Simulation summary

hydroxylated monoclinic HfO2(-111), with 2.3 terminal OH and 2.3 bridging OH per nm², surface Hf atom (bonded to 5 O, and to C of the adsorbate; 1.8 Å below the adsorbate-free surface's top heavy atom) beside intact adsorbed CF2, coverage 0.76 per nm² by HSE06 ΔSCF on r2SCAN+rVV10 geometries (remark: its lab check passed, but had no case like this; at best metastable, as a reacted form is lower; a bond of the surface opens; less sure for a transition metal in a compound) => Hf 4f7/2 binding energy shift relative to the substrate peak -0.04 eV